AlGaTe5 (P1, #1) by r2SCAN0 (remark: doubtful: it includes the strain energy of another functional's geometry) => excess enthalpy over a mechanical mixture of C2/m Al2Te5 and C2/m Ga2Te5 0.415 meV per atom